orthorhombic AcSn₅ [Immm] was studied in DFT-r2SCAN, where its magnetization M equals 0.0 μB/atom.

Within HSE06+D3, trigonal Bi₄As₂S₃ [P3̄m1] is found to have a magnetization M of 0.0 μB/atom.